PbBr₂ in P4₂/mnm | PBE (remark: without LO-TO splitting) | highest-frequency Γ mode without LO–TO splitting: 141 cm⁻¹
ZnSnS₂ in P4mm | rev-vdW-DF2 (remark: doubtful) | DOS within ~0.2 eV of EF: 0.179 states/eV per atom